1. superlattice of alternating rutile TiO2 and SnO2 layers in the (001) orientation, period of 5 + 1 cation planes, relaxed to zero stress: LDA (remark: not checked against measurements; the rutile cell can't hold a distortion that may lower it) formation energy from 0.833 rutile TiO2 and 0.167 rutile SnO2 53.0 meV per formula unit